DFT results

formula; space group; system; method; remark; E_surf [J m-2]; observed
In3PAs2; P3m1, no. 156; (11-20) face, thickness t = 6.5 Å; PET-OMat-S+D3(BJ) (machine-learned potential); -; 0.72; -
MoW2Ge3Si3; Cm, no. 8; (010) face, thickness t = 7.0 Å; GGA-PBE; -; 1.89; -
ZnLi2Ge; F-43m, no. 216; (110) face, thickness t = 8.6 Å; GGA-PBEsol; -; 0.73; -
ordered Sn0.5Si0.5O2; Cmmm, no. 65; (010) face, thickness t = 9.7 Å; rev-vdW-DF2; doubtful: it includes the strain energy of another functional's geometry; 1.52; -
B20 RuGe; P2_13, no. 198; (001) face, thickness t = 7.2 Å; GGA-PBE; doubtful: it includes the strain energy of another functional's geometry; 1.58; -
Mo2W; P-3m1, no. 164; (10-10) face, thickness t = 7.6 Å; MACE-MPA-0 (machine-learned potential); -; 3.12; -
Nb; -; (110) face, thickness t = 13.8 Å; ADP (force field); -; 1.60; Nb (Im-3m): mean surface energy 2.1 J/m² (high temperature, near melting point)
IrTiSi2; P2_1/m, no. 11; (001) face, thickness t = 6.0 Å; r²SCAN; -; 1.97; -